Calculations on SbSe4Ta (#187) (biaxially strained by -3% in the (0001) plane) with PBE+D3(BJ) yield a lattice constant a of 3.415 Å, a lattice constant c of 13.18 Å, a density of 7.713 g/cm³, a mean distance to the nearest neighbour of 2.679 Å, a shortest distance from Se to its first shell of neighbours of 2.594 Å and a longest distance from Se to its first shell of neighbours of 2.765 Å.
With PET-OMAD-S (machine-learned potential), we obtain for GaScN2 (Cm) a volume of 12.4 Å³/atom.
Calculations on IPTa (#187) (P-6m2 configuration, 5% heteroatomic pairs) with DFT (LDA) yield a density of states within about 0.4 eV of the Fermi level of 0.549 states/eV per atom.
Calculations on LaVO3 (Pm-3m) (on the lattice of NdVO3) with DFT-HSE06 (remark: doubtful) yield a net moment of 0.40 μB/atom.
Calculations on delafossite CuInO2 (biaxially strained by +1.5% in the (0001) plane) with DFT-PBE yield a strain normal to the (0001) plane of -0.915 %.
Calculations on ScGa2AlN4 (P-42m) (at 4 GPa) with DFT-HSE06 yield a calculated smallest direct gap of 4.376 eV.
With DFT-PBEsol, we obtain for a freestanding sheet of ClNZr (ε_biax = -2.4% in plane) (remark: without LO-TO splitting) a top optical phonon of 704 cm-1.
With DFT-PBE, we obtain for Zr4AlN3 (zirconium aluminum nitride) (#194) an energy of formation of -1.45 eV/atom.